Formula; Space group; Case; Functional; Remark; Result
BiSbCr2O6; R3; -; GGA-PBE; doubtful: the gap is so narrow that the bands may be inverted; m_e* 1.29 m_0
ordered Sn0.5Ge0.5O2; Pmn21; (100) face, 9.2 Å film; rigid-ion Morse (force field); -; surface energy 2.18 J/m2
ScAgP2S6; P-31c; Ca_Sc defect, 1 in 4; GGA-PBEsol; doubtful; net μ_spin per cell 1 Bohr magnetons
wurtzite AlP; P63mc; (11-20) surface, 3.9 Å film; AM05; -; conduction band minimum below the vacuum level 3.64 eV